We ran r2SCAN+SOC on ThAl2Pt in Cmcm (remark: doubtful: the cell and its end members may not have kept one structure) and found that its energy of mixing from ThPt3 and ThAl3 in the P63/mmc structure is -227.6 meV/atom.